crystal & case & theory & calculated band gap of the thin slab before the reaction step, including surface states [eV] & highest occupied level of the slab relative to the vacuum level before reaction [eV] & slab LUMO energy vs. vacuum before the reaction step [eV] & calculated thin-slab band gap including surface states after the reaction step and removal of any gaseous product [eV] & highest occupied eigenvalue of the reacted slab, referenced to the vacuum level, with no gas-phase products present [eV] & position of the slab's lowest empty electronic level after the step and loss of any gaseous product (vacuum level set to zero) [eV] \\
\hline
α-cristobalite SiO2(101) with 4.9 single silanols per nm² & etch step (*O)3Si(NH2) + HF(g) → (*O)3SiF + NH3(g) (HF replacing NH2), 1.63 nm² cell & HSE06-D3(BJ)//r2SCAN+rVV10 & 6.96 & -8.25 & -1.28 & 7.75 & -9.16 & -1.40 \\